DFT results

Sn replacing Ga near the amorphous SiO₂/amorphous InGaZnO₄ interface (structural model 2), a-InGaZnO₄ side, 4.8 Å from interface 1, site with 5 O nearest neighbors; hybrid DFT (HSE06) (remark: one site in one model; shallow levels aren't counted); stable charge across the gap of amorphous InGaZnO4 1 e